Computed values

crystal	space group	method	result
MgNb2Ru3	P4/mmm	DFT (r2SCAN)	interband ε2 (3 eV) 27; interband ε2 (5 eV) 15
SrFe4Sn6	Fmm2	DFT (r2SCAN)	shear modulus 33.8 GPa; Young's modulus 86.8 GPa; Poisson ratio 0.28; density 7.20 g/cm³; hydrostatic bulk modulus 66.2 GPa; universal anisotropy index 0.33
Sc8P3Te3S	R-3m	DFT (r2SCAN)	electrons per atom (filled shells, Sc 3d) 1.9; band centre from the Fermi level (filled shells, Sc 3d) -2.66 eV; electrons per atom (filled shells, P 3p) 4.1; band centre from the Fermi level (filled shells, P 3p) -3.61 eV; electrons per atom (filled shells, Te 5s) 1.7; band centre from the Fermi level (filled shells, Te 5s) -12.40 eV
RbPuF6	R-3	r2SCAN+U	volume 17.0 Å³ per atom
PdAg2Zn6	P-62m	DFT (r2SCAN)	unscreened plasma energy of free electrons 7.58 eV; least unscreened plasma energy over polarisations 6.51 eV; lowest plasmon 10.96 eV; plasmonic quality −ε1/ε2 at 633 nm 1.2; sunlight absorbed by an opaque piece 22 %; daylight through a 10 nm film 28 %
YPd4Au8	I4/mmm	DFT (r2SCAN)	resistivity times mean free path along worst axis 19.9 ×10⁻¹⁶ Ω m²
C12H12Cu2O4S4	P2_1/c	r2SCAN+rVV10	bulk modulus 19 GPa
MgTi8O16	P1	r2SCAN+U	bulk over shear modulus 2.66; longitudinal sound speed 7.89 km/s; transverse sound speed 3.95 km/s; mean sound speed 4.43 km/s; Debye temperature 593 K; minimum lattice thermal conductivity 1.8 W/(m K)